Simulation summary

At the HISS level, interstitial H near the interface of Si3N4 on the polar faces of Al0.25Ga0.75N (interface 2: Si3N4 on the (000-1) N-terminated face of Al0.25Ga0.75N, site 5.8 Å into the Al0.25Ga0.75N, bonded to 1 N at q = +1, to 3 Al at q = -1) (remark: one site in one model; a metastable level in HSE06; the H stays a proton, with its electrons on the stack's own atoms; its depth differs with its charge; the same calculation in HSE06 missed its lab check) shows an ε(0/-1) − E_VBM, Al0.25Ga0.75N of 2.29 eV.
At the HISS level, a Ga dangling bond (backed by three N) with added Cl near the interface of Al2O3 on Al0.25Ga0.75N(0001) (0.8 Å into the Al0.25Ga0.75N from interface 1, the Ga face, (0001), of Al0.25Ga0.75N against Al2O3) (remark: one site in one model; a metastable level in HSE06; a lower structure may be missing; the same calculation in HSE06 missed its lab check) shows an ε(+1/0) − E_VBM, Al0.25Ga0.75N of 0.36 eV.